Within HSE06+D3(BJ), GaInTeS₂ (Cmc2₁, No. 36) is found to have a computed E_gap of 1.90 eV.

Within HSE06, Ga₂In₅Sb₇ (I4̄m2, No. 119) is found to have a computed E_gap of 0.29 eV.

Within LDA, InNaCs₂I₄ (P2/m, No. 10) is found to have a computed E_gap of 2.43 eV.

Within HSE06, InSc₂YN₄ (R3m, No. 160) is found to have a computed E_gap of 1.76 eV.

Within HSE06, Rb2ZrBr6 (Fm-3m) is found to have a computed E_gap of 3.95 eV.

AlCsSi (P6̄m2, No. 187) was studied in HSE06, where its computed E_gap equals 0.53 eV.

SnSi₄Ge (Cm, No. 8) was studied in SCAN, where its computed E_gap equals 0.00 eV.

Pt₂TiS₂Se₄ (P3m1, No. 156) (-1.5% isotropic strain within the (0001) plane) was studied in LDA, where its computed E_gap equals 0.00 eV.

RbCsBr₂F₂ (I4mm, No. 107) was studied in r2SCAN+D4, where its computed E_gap equals 2.72 eV.

GaAl6Sb4As3 (R3m) was studied in N12-SX, where its computed E_gap equals 1.10 eV.

PtAuTiMg (F4̄3m, No. 216) was studied in HSE06, where its computed E_gap equals 0.00 eV.

Within optB88-vdW, pyrite-type SiN₂ is found to have a computed E_gap of 5.17 eV.